Calculated properties

When H_i near the a-La2O3/a-SiO2 interface (layer: amorphous La2O3, distance from interface 1: 2.8 Å, bonded atoms: 1 La + 1 O (charge +1), 4 La (charge -1)) is calculated with TASK (remark: one site in one model; a metastable level in HSE06; the H stays a proton, with its electrons on the stack's own atoms; not converged with the cell's size; its depth differs with its charge; the same calculation in HSE06 missed its lab check), the transition level above valence band of amorphous La2O3 (0/-1) is 1.25 eV.